Computed values

Crystal	Case	Theory	Remark	Mean cation Bader charge in cation layer 1 (counted from the surface, mean of both faces) [e]	Mean cation Bader charge in cation layer 2 (counted from the surface, mean of both faces) [e]	Mean cation Bader charge in cation layer 3 (counted from the surface, mean of both faces) [e]
6-cation-layer (100) free-standing slab of ZnO in the body-centred tetragonal (P42/mnm) phase	indices based on a 5.5 × 5.5 × 3.3 Å unit cell, 2×1 supercell, coverage of 2 HF per 36 Å² on each side	r2SCAN+rVV10	not checked against measurements	1.31	1.27	1.27